Computed values

vdW-DF-C09 predicts that Pd₄Pt₄In (I4/mmm) (remark: doubtful: it includes the strain energy of another functional's geometry) has an energy of mixing from Pt8In and Pd8In in the I4/mmm structure of -27.03 meV/atom.